First-principles data

compound	symmetry	theory	remark	ordering temperature from exchange parameters fitted to different magnetic orderings [K]
BrCr2ISe2	Pm	r2SCAN+rVV10 fit to orders, Monte Carlo	from a model that lacks a coupling along its rows	274